ordered Ta₂Se₀.₅S₀.₅, 2D form
functional: GGA-PBEsol
remark: doubtful
work function Φ: 3.76 eV

HfTiSe2Te2, sheet, +2.4% uniaxial strain in its plane, at right angles to a shortest lattice vector, other dimensions held
functional: GGA-PBEsol
work function Φ: 5.07 eV

TiSe2, sheet
functional: GGA-PBEsol
work function Φ: 5.34 eV

CoTe₂ (cobalt telluride), 2D form, +1% biaxial strain in its plane
functional: MS2
work function Φ: 5.36 eV

VS₂ (vanadium sulfide), 2D form, -1.5% uniaxial strain along a shortest lattice vector
functional: DFT-LDA
remark: doubtful
work function Φ: 6.21 eV

ZrSeTe, 2D form
functional: rSCAN
work function Φ: 5.01 eV

TiWS₂Se₂, 2D form
functional: rSCAN
work function Φ: 5.87 eV

TaSnS₃Se, 2D form, +2% biaxial strain in its plane
functional: PW91
remark: doubtful
work function Φ: 5.56 eV